{"formula": "Ni(111) surface reaction cyclo[CH2CH2CH2CHCHCH]* → 1,3-cyclohexadiene* + H*", "case": "chd: 1,3-cyclohexadiene", "xc": "harmonic transition-state theory on RPBE//rev-vdW-DF2", "decadic logarithm of the forward rate coefficient in s⁻¹ at 200 °C": 6.5, "decadic logarithm of the forward rate coefficient in s⁻¹ at 300 °C": 7.7, "decadic logarithm of the forward rate coefficient in s⁻¹ at 400 °C": 8.5, "log10(k_rev/s⁻¹) at 300 °C, per site at unit coverages": 7.7}
{"formula": "elementary step SiH2I* → SiH2* + I* at the Co/Si-terminated (100) surface of CoSi", "xc": "harmonic transition-state theory on optB88-vdW//rev-vdW-DF2", "remark": "the same calculation in rev-vdW-DF2 missed its lab check on barriers; the saddle has no imaginary mode on a rigid slab", "decadic logarithm of the forward rate coefficient in s⁻¹ at 200 °C": 11.2, "decadic logarithm of the forward rate coefficient in s⁻¹ at 300 °C": 11.4, "decadic logarithm of the forward rate coefficient in s⁻¹ at 400 °C": 11.6, "log10(k_rev/s⁻¹) at 300 °C, per site at unit coverages": 12.8}
{"formula": "reaction of adsorbed cyclo[C(CHCH2)CHCHCHCH] with adsorbed O to adsorbed cyclo[C(CHCH)CHCHCHCH] and OH on Ir(111)", "xc": "harmonic transition-state theory on rev-vdW-DF2", "remark": "this method missed its lab check on barriers", "log10(kf/s⁻¹) at 200 °C, per site at unit coverages": -1.6, "log10(kf/s⁻¹) at 300 °C, per site at unit coverages": 1.0, "log10(kf/s⁻¹) at 400 °C, per site at unit coverages": 2.9, "log10(k_rev/s⁻¹) at 300 °C, per site at unit coverages": 3.4}
{"formula": "Ru(10-11): cyclo[CH2CH2CH2CH2CHCH]* → cyclo[CH2CH2CH2CHCHCH]* + H*", "xc": "harmonic transition-state theory on RPBE//rev-vdW-DF2", "decadic logarithm of the forward rate coefficient in s⁻¹ at 200 °C": 9.2, "decadic logarithm of the forward rate coefficient in s⁻¹ at 300 °C": 9.8, "decadic logarithm of the forward rate coefficient in s⁻¹ at 400 °C": 10.3, "log10(k_rev/s⁻¹) at 300 °C, per site at unit coverages": 8.4, "log10 of the reactive sticking coefficient at 300 °C": -4.6}
{"formula": "surface reaction Al(CH3)2BrCl* + TiBr3* → Ti(CH3)Br3* + Al(CH3)BrCl* on the Al-terminated γ-TiAl(110) surface", "xc": "harmonic transition-state theory on optB88-vdW//rev-vdW-DF2", "remark": "the same calculation in rev-vdW-DF2 missed its lab check on barriers; only an estimate, as no saddle converged; further bonds break past the saddle", "log10(kf/s⁻¹) at 200 °C, per site at unit coverages": 3.2, "log10(kf/s⁻¹) at 300 °C, per site at unit coverages": 4.7, "log10(kf/s⁻¹) at 400 °C, per site at unit coverages": 5.7, "log10(k_rev/s⁻¹) at 300 °C, per site at unit coverages": 2.4}
{"formula": "reaction Co(EtCp)2* → Co(cyclo[C(CHCH3)CHCHCHCH])(EtCp)* + H* on Co(0001)", "xc": "harmonic transition-state theory on RPBE//rev-vdW-DF2", "remark": "the reactant is unbound in this method, so this means little", "decadic logarithm of the forward rate coefficient in s⁻¹ at 200 °C": 4.1, "decadic logarithm of the forward rate coefficient in s⁻¹ at 300 °C": 5.6, "decadic logarithm of the forward rate coefficient in s⁻¹ at 400 °C": 6.6}
{"formula": "CH3N(C)CCHN(CH2)CH2* → CH2N(CH2)CHC* + CH3NC* reaction on nickel-terminated δ-Ni2Si(100) (axes b < a < c)", "xc": "harmonic transition-state theory on r2SCAN+rVV10//rev-vdW-DF2", "remark": "the same calculation in rev-vdW-DF2 missed its lab check on barriers", "decadic logarithm of the forward rate coefficient in s⁻¹ at 200 °C": 2.9, "decadic logarithm of the forward rate coefficient in s⁻¹ at 300 °C": 4.8, "decadic logarithm of the forward rate coefficient in s⁻¹ at 400 °C": 6.2, "log10(k_rev/s⁻¹) at 300 °C, per site at unit coverages": 0.9}
{"formula": "reaction Rh(cod)(Cp)* + O* → Rh(cyclo[CCHCHCHCH])(cod)* + OH* on Rh(211)", "case": "cod: 1,5-cyclooctadiene", "xc": "harmonic transition-state theory on rev-vdW-DF2", "remark": "this method missed its lab check on barriers", "log10(kf/s⁻¹) at 200 °C, per site at unit coverages": 2.5, "log10(kf/s⁻¹) at 300 °C, per site at unit coverages": 4.5, "log10(kf/s⁻¹) at 400 °C, per site at unit coverages": 5.8, "log10(k_rev/s⁻¹) at 300 °C, per site at unit coverages": -6.6}
{"formula": "the reaction Cu(dmap)* + O* → Cu(CH3N(CH3)CH2C(CH3)O)* + OH* on Cu(111)", "case": "dmap: 1-dimethylamino-2-propoxide", "xc": "harmonic transition-state theory on RPBE//rev-vdW-DF2", "log10(kf/s⁻¹) at 200 °C, per site at unit coverages": 4.5, "log10(kf/s⁻¹) at 300 °C, per site at unit coverages": 6.1, "log10(kf/s⁻¹) at 400 °C, per site at unit coverages": 7.2, "log10(k_rev/s⁻¹) at 300 °C, per site at unit coverages": -1.4}
{"formula": "the reaction SiH2Cl2* → SiH2Cl* + Cl* on Si-terminated tetragonal WSi2(112)", "xc": "harmonic transition-state theory on optB88-vdW//rev-vdW-DF2", "remark": "the same calculation in rev-vdW-DF2 missed its lab check on barriers", "decadic logarithm of the forward rate coefficient in s⁻¹ at 200 °C": 6.9, "decadic logarithm of the forward rate coefficient in s⁻¹ at 300 °C": 7.8, "decadic logarithm of the forward rate coefficient in s⁻¹ at 400 °C": 8.4, "log10(k_rev/s⁻¹) at 300 °C, per site at unit coverages": -3.0, "log10 of the reactive sticking coefficient at 300 °C": -4.2}
{"formula": "reaction cyclo[CH(SiCl)CHCHCHCH]* → (Cp)* + SiCl* on Si/Ti-terminated C54-TiSi2(131) (axes a < b < c)", "xc": "harmonic transition-state theory on RPBE//rev-vdW-DF2", "remark": "an earlier saddle may be higher", "decadic logarithm of the forward rate coefficient in s⁻¹ at 200 °C": 13.0, "decadic logarithm of the forward rate coefficient in s⁻¹ at 300 °C": 13.1, "decadic logarithm of the forward rate coefficient in s⁻¹ at 400 °C": 13.1, "log10(k_rev/s⁻¹) at 300 °C, per site at unit coverages": 0.6}
{"formula": "the reaction CH3N* → CH3* + N* on Al/Sc-terminated Al3Sc(111)", "xc": "harmonic transition-state theory on optB88-vdW//rev-vdW-DF2", "remark": "the same calculation in rev-vdW-DF2 missed its lab check on barriers", "decadic logarithm of the forward rate coefficient in s⁻¹ at 200 °C": -4.2, "decadic logarithm of the forward rate coefficient in s⁻¹ at 300 °C": -0.9, "decadic logarithm of the forward rate coefficient in s⁻¹ at 400 °C": 1.4, "log10(k_rev/s⁻¹) at 300 °C, per site at unit coverages": -0.7}
{"formula": "reaction Al(Cp)* → Al* + (Cp)* on Al-terminated θ-CuAl2(001) precovered with 10.9 Al per nm²", "case": "1.46 nm² cell", "xc": "harmonic transition-state theory on RPBE//rev-vdW-DF2", "remark": "the surface itself rearranges", "decadic logarithm of the forward rate coefficient in s⁻¹ at 200 °C": 4.1, "decadic logarithm of the forward rate coefficient in s⁻¹ at 300 °C": 5.4, "decadic logarithm of the forward rate coefficient in s⁻¹ at 400 °C": 6.4}
{"formula": "SiIOCH(CH2N(CH3)2)(CH3)(ad) → dmap(ad) + SiI(ad) on the Ni/Si termination of NiSi(111)", "case": "dmap: 1-dimethylamino-2-propoxide", "xc": "harmonic transition-state theory on optB88-vdW//rev-vdW-DF2", "remark": "the same calculation in rev-vdW-DF2 missed its lab check on barriers; close to its periodic image, so may depend on the cell's size; the barrier may be too low, as DFT didn't follow the whole path", "decadic logarithm of the forward rate coefficient in s⁻¹ at 200 °C": 11.0, "decadic logarithm of the forward rate coefficient in s⁻¹ at 300 °C": 11.2, "decadic logarithm of the forward rate coefficient in s⁻¹ at 400 °C": 11.4, "log10(k_rev/s⁻¹) at 300 °C, per site at unit coverages": 3.5}
{"formula": "AlH3(N(CH3)3)(a) → AlH2(N(CH3)3)(a) + H(a) on RuAl (100) with Al termination", "xc": "harmonic transition-state theory on optB88-vdW//rev-vdW-DF2", "remark": "the same calculation in rev-vdW-DF2 missed its lab check on barriers", "decadic logarithm of the forward rate coefficient in s⁻¹ at 200 °C": 4.7, "decadic logarithm of the forward rate coefficient in s⁻¹ at 300 °C": 6.3, "decadic logarithm of the forward rate coefficient in s⁻¹ at 400 °C": 7.3, "log10(k_rev/s⁻¹) at 300 °C, per site at unit coverages": 11.0, "log10 of the reactive sticking coefficient at 300 °C": 0.0}
{"formula": "the reaction CH3CHC(O)CHCHCCH* → CH2CHC(O)CHCHCCH* + H* on Mo(110)", "xc": "harmonic transition-state theory on RPBE//rev-vdW-DF2", "decadic logarithm of the forward rate coefficient in s⁻¹ at 200 °C": 8.5, "decadic logarithm of the forward rate coefficient in s⁻¹ at 300 °C": 9.2, "decadic logarithm of the forward rate coefficient in s⁻¹ at 400 °C": 9.7, "log10(k_rev/s⁻¹) at 300 °C, per site at unit coverages": 5.3}
{"formula": "SiHCl3(a) → SiCl3(a) + H(a) on Si-terminated t-MoSi2(112) predosed to a coverage of 12.1 O atoms/nm²", "case": "1.24 nm² cell", "xc": "harmonic transition-state theory on RPBE//rev-vdW-DF2", "remark": "the surface itself rearranges; the layer has a lower arrangement that the search missed; may include a further rebuilding of the surface; only an estimate, as no saddle converged; the reactant is unbound in this method, so this means little", "decadic logarithm of the forward rate coefficient in s⁻¹ at 200 °C": -1.9, "decadic logarithm of the forward rate coefficient in s⁻¹ at 300 °C": 0.5, "decadic logarithm of the forward rate coefficient in s⁻¹ at 400 °C": 2.2}
{"formula": "dissociation of adsorbed CH3CHCHC into CH2CHCHC* and H* on Si-terminated CoSi2(111)", "xc": "harmonic transition-state theory on RPBE//rev-vdW-DF2", "decadic logarithm of the forward rate coefficient in s⁻¹ at 200 °C": 2.0, "decadic logarithm of the forward rate coefficient in s⁻¹ at 300 °C": 4.0, "decadic logarithm of the forward rate coefficient in s⁻¹ at 400 °C": 5.4, "log10(k_rev/s⁻¹) at 300 °C, per site at unit coverages": 6.3}
{"formula": "reaction Ti(CH3CH(CH3)O)3(NH)* → Ti(CH3CH(CH3)O)2(NH)* + CH3CH(CH3)O* on N/Ti-terminated TiN(100)", "xc": "harmonic transition-state theory on RPBE//rev-vdW-DF2", "decadic logarithm of the forward rate coefficient in s⁻¹ at 200 °C": -0.8, "decadic logarithm of the forward rate coefficient in s⁻¹ at 300 °C": 1.6, "decadic logarithm of the forward rate coefficient in s⁻¹ at 400 °C": 3.3, "log10(k_rev/s⁻¹) at 300 °C, per site at unit coverages": 1.9}
{"formula": "reaction Ni(acac)2* + H* → Ni(acac)* + Hacac* on Al/Ni-terminated NiAl(110)", "case": "Hacac: acetylacetone (enol), acac: acetylacetonate", "xc": "harmonic transition-state theory on r2SCAN+rVV10//rev-vdW-DF2", "remark": "the same calculation in rev-vdW-DF2 missed its lab check on barriers; only an estimate, as no saddle converged", "log10(kf/s⁻¹) at 200 °C, per site at unit coverages": -4.4, "log10(kf/s⁻¹) at 300 °C, per site at unit coverages": -1.4, "log10(kf/s⁻¹) at 400 °C, per site at unit coverages": 0.6, "log10(k_rev/s⁻¹) at 300 °C, per site at unit coverages": 6.1}
{"formula": "reaction Al(N(CH3)2)3* + Co(tmeda)Cl2* → Al(N(CH3)2)3Cl* + Co(tmeda)Cl* on Al/Co-terminated CoAl(110)", "case": "tmeda: tetramethylethylenediamine", "xc": "harmonic transition-state theory on r2SCAN+rVV10//rev-vdW-DF2", "remark": "the same calculation in rev-vdW-DF2 missed its lab check on barriers; the energy of spin polarization is rev-vdW-DF2's; close to its periodic image, so may depend on the cell's size; may be too high, as its change with spin is borrowed; the barrier may be far too high, as the path may not begin at the reactant's lowest pose; no saddle, as the path falls straight to the products; the slab's lower magnetic state isn't used", "log10(kf/s⁻¹) at 200 °C, per site at unit coverages": 3.9, "log10(kf/s⁻¹) at 300 °C, per site at unit coverages": 5.0, "log10(kf/s⁻¹) at 400 °C, per site at unit coverages": 5.9, "log10(k_rev/s⁻¹) at 300 °C, per site at unit coverages": 1.2}
{"formula": "W(C2H5)F4(ads) → W(C2H5)F3(ads) + F(ads) on the W(110) surface", "xc": "harmonic transition-state theory on rev-vdW-DF2", "remark": "this method missed its lab check on barriers; no saddle, as the path falls straight to the products", "decadic logarithm of the forward rate coefficient in s⁻¹ at 200 °C": 12.7, "decadic logarithm of the forward rate coefficient in s⁻¹ at 300 °C": 12.7, "decadic logarithm of the forward rate coefficient in s⁻¹ at 400 °C": 12.8, "log10(k_rev/s⁻¹) at 300 °C, per site at unit coverages": 8.0}
{"formula": "formation of CN* and adsorbed atomic carbon from CCN* on Ru/Si-terminated RuSi(110) (structure type CsCl)", "xc": "harmonic transition-state theory on RPBE//rev-vdW-DF2", "decadic logarithm of the forward rate coefficient in s⁻¹ at 200 °C": -2.4, "decadic logarithm of the forward rate coefficient in s⁻¹ at 300 °C": 0.2, "decadic logarithm of the forward rate coefficient in s⁻¹ at 400 °C": 2.1, "log10(k_rev/s⁻¹) at 300 °C, per site at unit coverages": 5.5}
{"formula": "the reaction CH3CH2CH2* → CH3CHCH2* + H* on Al/Rh-terminated RhAl(110)", "xc": "harmonic transition-state theory on rev-vdW-DF2", "remark": "this method missed its lab check on barriers", "decadic logarithm of the forward rate coefficient in s⁻¹ at 200 °C": 8.3, "decadic logarithm of the forward rate coefficient in s⁻¹ at 300 °C": 9.1, "decadic logarithm of the forward rate coefficient in s⁻¹ at 400 °C": 9.6, "log10(k_rev/s⁻¹) at 300 °C, per site at unit coverages": 4.4}